DFT results

CoPtGeSi [P4mm]
functional: DFT-LDA
density of states within about 0.2 eV of the Fermi level: 0.638 states/eV per atom
mean Fermi velocity: 3.010 10⁵ m/s

VAg3Se4 [Ima2]
functional: SevenNet-l3i5 (machine-learned potential)
highest zone-centre vibration of the computed cell: 291.1 cm⁻¹
energy relative to the P-43m order: 166.0 meV/atom

V2Ti3Hf2N7 [R3m]
functional: PET-OMat-S (machine-learned potential)
elastic constant C44: 169.9 GPa
Poisson's ratio (Hill average): 0.264
longitudinal speed of sound in a polycrystal: 7.326 km/s
transverse speed of sound in a polycrystal: 4.149 km/s
elastic Debye temperature: 637.9 K

Ni3Pt2Mo3Mn2 [P4/mmm]
functional: PET-OMat-S (machine-learned potential)
volume: 13.7 Å³ per atom

Cr2FeSrO8 [P-3m1], +1% [11-20] uniaxial strain
functional: GGA-PBEsol
density of states within about 0.4 eV of the Fermi level: 0.258 states/eV per atom
spin polarisation near the Fermi level: -97.87 %
largest spin moment on one atom: 3.420 μB
energy relative to the unstrained cell: 0.327 meV/atom
uniaxial stress, positive in tension: 0.722 GPa

Ni6GaZr [P4/mmm]
functional: HSE
lowest optical phonon at the zone centre (negative if imaginary): 127.7 cm⁻¹

MgNi2Al [Fm-3m]
functional: vdW-DF-cx
density of states within about 0.2 eV of the Fermi level: 0.556 states/eV per atom
mean Fermi velocity: 5.885 10⁵ m/s
energy relative to the P4/mmm structure: 18.76 meV/atom

Al7P2As3Bi2 [R3m], ε_biax = -0.8% in the (0001) plane
functional: r²SCAN
lattice constant a: 4.063 Å
lattice constant c: 71.00 Å
density: 4.384 g/cm³
mean distance to the nearest neighbour: 2.467 Å
shortest distance from P to its first shell of neighbours: 2.364 Å
longest distance from P to its first shell of neighbours: 2.449 Å

Sn2BaTe3 [P-3m1]
functional: SCAN
remark: doubtful: it includes the strain energy of another functional's geometry
energy of formation: -0.74 eV per atom

SnFe2Sr3S9 [P-3m1]
functional: HSE
remark: doubtful: it includes the strain energy of another functional's geometry
energy of formation: -0.81 eV per atom

Sn3In5AuCu3 [Cm]
functional: SevenNet-0 (machine-learned potential)
volume: 22.9 Å³ per atom

PbS [Cmcm]
functional: mBEEF
theoretical band gap: 1.35 eV
expt.: PbS (phase not stated): band gap 0.41 eV (bulk value)

PtTlPO6 [P312], lattice fixed to that of TlPtAsO6
functional: TM
density of states within about 0.2 eV of the Fermi level: 0.160 states/eV per atom

IrLaC2 [P4_1]
functional: PET-OMat-S (machine-learned potential)
remark: without LO-TO splitting
top optical phonon: 1303 cm⁻¹

AlGaZn2La [Imm2]
functional: r²SCAN
volume: 19.6 Å³ per atom

TaZn [P4/nmm]
functional: GGA-PBEsol
bulk modulus: 142 GPa

Ag3KRb2Sb2 [R-3m]
functional: r²SCAN
hole mass (harmonic mean over directions): 0.742 m_e

Al2S3 [Pna2_1]
functional: GGA-PBEsol
onset of strong absorption (10 per μm): 3.160 eV
reflectance at 589 nm: 25.05 %
refractive index at 589 nm: 3.004
extinction coefficient at 589 nm: 0.024
refractive index at 193 nm: 2.666
extinction coefficient at 193 nm: 2.348

Ba2Si3O8 [P2_1], ε_biax = -0.75% in the (001) plane
functional: r2SCAN+D3(BJ)-ATM
energy relative to the unstrained cell: 0.590 meV/atom
mean in-plane stress, positive in tension: -0.819 GPa

Mo2VS4 [C2/m], +2.4% [001] uniaxial strain
functional: GGA-PBEsol
net moment: 0.24 μB per atom

CrSn2Te2F2 [P-4m2], +4.5% (001) biaxial strain, out-of-plane dimension fixed
functional: HSE
remark: not the ground state
theoretical band gap: 0.00 eV

Zn2GePbP4 [I-4]
functional: SevenNet-0 (machine-learned potential)
shear modulus (Hill average): 17.35 GPa
Young's modulus (Hill average): 47.14 GPa
elastic constant C11: 71.13 GPa
elastic constant C12: 46.68 GPa
elastic constant C13: 47.77 GPa
elastic constant C33: 73.23 GPa

C2As2F12N2Te4 [P2_1/c]
functional: r2SCAN+D3(BJ)
remark: doubtful
mean electron mass: 2.73 electron masses

GaCr7 [I4/mmm]
functional: BLYP
remark: doubtful
theoretical band gap: 0.00 eV